## oxidation by aqueous HO2⁻ of the Si–H bond in silicon modeled as a Si(SiH3)3–H cluster, 2 further explicit waters, etchant at 1 mol/L, multistep oxidation
ωB97M-V/SMD//B3LYP-D4 results
remark: this method missed its lab check; the change with temperature is unreliable; probably too high, as this functional overestimates saddles with a long O-O bond
Gibbs energy barrier at 80 °C (largest rise from the reactants or any minimum reached first): 108.1 kJ/mol
log10 of the Eyring rate per bond in s⁻¹ (80 °C, 1 mol/L of etchant): -3.1

## aqueous cleavage of the Ti-N bond of Ti(OH)3-NHTi(OH)3 (a cluster model of the oxidised surface of a nitride of Ti) by acetic acid, 3 further explicit waters, etchant at 1 mol/L, a path on which the metal first binds the new group
ωB97M-V/SMD//B3LYP-D4 results
remark: this method missed its lab check; the change with temperature is unreliable; the metal has fewer neighbors than in many solids, so may react far more easily than its film; the metal may hold too few waters; ωB97M-V's barriers on metals are below measured ones; forms with a further bridge, which can be much lower, were left out
Gibbs energy barrier at 80 °C (largest rise from the reactants or any minimum reached first): 26.8 kJ/mol
log10 of the Eyring rate per bond in s⁻¹ (80 °C, 1 mol/L of etchant): 8.9

## aqueous cleavage of the Si-O bond of Si(OH)3-OAs(OH)2 (a cluster model of arsenic-doped oxide) by water (helped by NH3), 3 further explicit waters, etchant at 1 mol/L, associative path
ωB97M-V/SMD//B3LYP-D4 results
remark: this method missed its lab check; the change with temperature is unreliable
Gibbs energy barrier at 80 °C (largest rise from the reactants or any minimum reached first): 76.6 kJ/mol
log10 of the Eyring rate per bond in s⁻¹ (80 °C, 1 mol/L of etchant): 1.5

## Si–H bond breaking in the silicon cluster model SiH2(SiH3)–H by the F⁻ anion and NH4⁺ cation in aqueous solution, 3 further explicit waters, etchant at 1 mol/L, its parts already together, associative path
ωB97M-V/SMD//B3LYP-D4 results
remark: this method missed its lab check; the change with temperature is unreliable
Gibbs energy barrier at 80 °C (largest rise from the reactants or any minimum reached first): 100.0 kJ/mol
log10 of the Eyring rate per bond in s⁻¹ (80 °C, 1 mol/L of preassociated etchant): -1.9

## HO2⁻ cleavage of the Si–N bond in Si(NH2)(OH)2–N(SiH3)2 (Si3N4 cluster model) in aqueous solution, without O–O bond scission, 3 further explicit waters, etchant at 1 mol/L, associative path
ωB97M-V/SMD//B3LYP-D4 results
remark: this method missed its lab check; the change with temperature is unreliable; ωB97M-V's Si-N barriers are far below those from measured etch rates
Gibbs energy barrier at 80 °C (largest rise from the reactants or any minimum reached first): 55.2 kJ/mol
log10 of the Eyring rate per bond in s⁻¹ (80 °C, 1 mol/L of etchant): 4.7

## aqueous cleavage of the Si-Sb bond of SiF3-SbH2 (a cluster model of antimony-doped silicon) by HF, 3 further explicit waters, etchant at 1 mol/L, associative path
ωB97M-V/SMD//B3LYP-D4 results
remark: this method missed its lab check; the change with temperature is unreliable
Gibbs energy barrier at 80 °C (largest rise from the reactants or any minimum reached first): 73.4 kJ/mol
log10 of the Eyring rate per bond in s⁻¹ (80 °C, 1 mol/L of etchant): 2.0

## acid hydrolysis of the Si–Cl bond in Si(SiH3)3–Cl (a cluster model of halogen-etched silicon) by H3O⁺ in aqueous solution, 2 further explicit waters, etchant at 1 mol/L, associative path
ωB97M-V/SMD//B3LYP-D4 results
remark: this method missed its lab check; the change with temperature is unreliable; rough, as its top isn't a saddle; probably too high, as the hydronium must stay beside the bond
Gibbs energy barrier at 80 °C (largest rise from the reactants or any minimum reached first): 92.6 kJ/mol
log10 of the Eyring rate per bond in s⁻¹ (80 °C, 1 mol/L of etchant): -0.8
Gibbs energy barrier at 160 °C (largest rise from the reactants or any minimum reached first): 106.3 kJ/mol
log10 of the Eyring rate per bond in s⁻¹ (160 °C, 1 mol/L of etchant): 0.1

## HF2⁻-induced Si–Si cleavage of SiH2(SiH3)-SiH3 in water (cluster model for Si), 2 further explicit waters, etchant at 1 mol/L, associative path
ωB97M-V/SMD//B3LYP-D4 results
remark: this method missed its lab check; the change with temperature is unreliable
Gibbs energy barrier at 80 °C (largest rise from the reactants or any minimum reached first): 104.8 kJ/mol
log10 of the Eyring rate per bond in s⁻¹ (80 °C, 1 mol/L of etchant): -2.6

## oxidation by aqueous H2O2 plus HCl of the Si-Si back bond of Si(OH)F-Si on an edge of an H-capped Si10 cluster ((100) model), 3 further explicit waters, etchant at 1 mol/L, its parts already together, multistep oxidation
ωB97M-V/SMD//B3LYP-D4 results
remark: this method missed its lab check; the change with temperature is unreliable
Gibbs energy barrier at 80 °C (largest rise from the reactants or any minimum reached first): 80.2 kJ/mol
log10 of the Eyring rate per bond in s⁻¹ (80 °C, 1 mol/L of preassociated etchant): 1.0

## Si–Si bond-breaking reaction of OH⁻ with SiH3-SiH3, a cluster model for silicon, in water, 4 further explicit waters, etchant at 1 mol/L, associative path
ωB97M-V/SMD//B3LYP-D4 results
remark: this method missed its lab check; the change with temperature is unreliable
Gibbs energy barrier at 80 °C (largest rise from the reactants or any minimum reached first): 52.5 kJ/mol
log10 of the Eyring rate per bond in s⁻¹ (80 °C, 1 mol/L of etchant): 5.1

## oxidation by aqueous HO2⁻ of the Si–H bond in silicon modeled as a SiH(SiH3)(OH)–H cluster, 3 further explicit waters, etchant at 1 mol/L, multistep oxidation
ωB97M-V/SMD//B3LYP-D4 results
remark: this method missed its lab check; the change with temperature is unreliable; probably too high, as this functional overestimates saddles with a long O-O bond
Gibbs energy barrier at 80 °C (largest rise from the reactants or any minimum reached first): 62.6 kJ/mol
log10 of the Eyring rate per bond in s⁻¹ (80 °C, 1 mol/L of etchant): 3.6

## the aqueous cleavage of the Si-O bond of Si(OH)2F-OSi(OH)3 (a cluster model of SiO2) by H3PO4, 1 further explicit water, etchant at 1 mol/L, associative path
ωB97M-V/SMD//B3LYP-D4 results
remark: this method missed its lab check; the change with temperature is unreliable
Gibbs energy barrier at 80 °C (largest rise from the reactants or any minimum reached first): 63.2 kJ/mol
log10 of the Eyring rate per bond in s⁻¹ (80 °C, 1 mol/L of etchant): 3.5
Gibbs energy barrier at 160 °C (largest rise from the reactants or any minimum reached first): 80.9 kJ/mol
log10 of the Eyring rate per bond in s⁻¹ (160 °C, 1 mol/L of etchant): 3.2

## aqueous oxidation of the Ge-H bond of Ge(SiH3)3-H (a SiGe cluster model) by H2O2 with HCl, 3 further explicit waters, etchant at 1 mol/L, its parts already together, one-step oxidation
ωB97M-V/SMD//B3LYP-D4 results
remark: this method missed its lab check; the change with temperature is unreliable; ωB97M-V's barriers for Ge and SiGe are far above those from measured etch rates
Gibbs energy barrier at 80 °C (largest rise from the reactants or any minimum reached first): 134.4 kJ/mol
log10 of the Eyring rate per bond in s⁻¹ (80 °C, 1 mol/L of preassociated etchant): -7.0

## the aqueous cleavage of the Si-C bond of SiH-CH2 at a corner of the cage Si4(CH2)6, whose other corners bear H (a cluster model of SiC) by HF2⁻, 3 further explicit waters, etchant at 1 mol/L, direct path with no adduct
ωB97M-V/SMD//B3LYP-D4 results
remark: this method missed its lab check; the change with temperature is unreliable
Gibbs energy barrier at 80 °C (largest rise from the reactants or any minimum reached first): 170.5 kJ/mol
log10 of the Eyring rate per bond in s⁻¹ (80 °C, 1 mol/L of etchant): -12.4

## aqueous reaction of the F⁻ ion with B(OH)2-OSi(OH)3 (a cluster representing borosilicate glass) that breaks the B-O bond, 2 further explicit waters, etchant at 1 mol/L, associative path
ωB97M-V/SMD//B3LYP-D4 results
remark: this method missed its lab check; the change with temperature is unreliable
Gibbs energy barrier at 80 °C (largest rise from the reactants or any minimum reached first): 71.0 kJ/mol
log10 of the Eyring rate per bond in s⁻¹ (80 °C, 1 mol/L of etchant): 2.4

## aqueous cleavage of the Si-O bond of Si-OH at a corner of the cage Si4O6, whose other corners bear H (a cluster model of SiO2) by water, 3 further explicit waters, in pure water, associative path
ωB97M-V/SMD//B3LYP-D4 results
remark: this method missed its lab check; the change with temperature is unreliable
Gibbs energy barrier at 80 °C (largest rise from the reactants or any minimum reached first): 59.4 kJ/mol
log10 of the Eyring rate per bond in s⁻¹ (80 °C, in pure water): 4.1
Gibbs energy barrier at 160 °C (largest rise from the reactants or any minimum reached first): 74.3 kJ/mol
log10 of the Eyring rate per bond in s⁻¹ (160 °C, in pure water): 4.0